DFT results

Crystal  Space group  Case  Method  Remark  Heat of formation [eV atom⁻¹]
rhombohedral In$_{7}$Au$_{2}$Ba$_{3}$  R$\bar{3}$m  -  PET-OMat-S (machine-learned potential)  -  -0.5
BaSrPd2Pb6  Amm2  -  r²SCAN+SOC  doubtful: it includes the strain energy of another functional's geometry  -0.5
HfZr2Se3Te3  Cm  -  mBEEF  doubtful: it includes the strain energy of another functional's geometry  -1.2
rhombohedral Y$_{3}$SbO$_{6}$  R$\bar{3}$  -  LAK  doubtful: it includes the strain energy of another functional's geometry  -3.2
orthorhombic Co$_{5}$Mn  Amm2  -  r2SCAN  doubtful: it includes the strain energy of another functional's geometry  0.1
monoclinic PtSn$_{2}$HfSe$_{8}$  Cm  -  LDA  doubtful: it includes the strain energy of another functional's geometry  -0.6
1T-chromium ditelluride  -  atomically thin sheet, 1 layer  MACE-MPA-0 (machine-learned potential)  doubtful: it includes the strain energy of another functional's geometry  -0.2
orthorhombic VNbO$_{5}$  Pnma  -  PBEsol  -  -2.6